HfTiZr2O8 in I-42m, neutral Zr vacancy, 24-atom cell, chemical potentials of the pure elements by PBEsol => E_form 16.58 eV
Ni2P2As3F3 in Cm, 2D slab, thickness 1 layer by LDA (remark: doubtful) => average DOS within approximately ±0.2 eV of the Fermi level 0.222 states/eV per atom
TlBiTe2 (10-10) in R-3m, d_slab = 7.9 Å by HSE03 (remark: doubtful: the step to a band edge, which was taken from another method's bands, may not hold here) => theoretical VBM–CBM gap 0.34 eV
CoAuGeSi in Pmn21 by RPBE (remark: doubtful: it includes the strain energy of another functional's geometry) => ΔH_f 0.10 eV atom⁻¹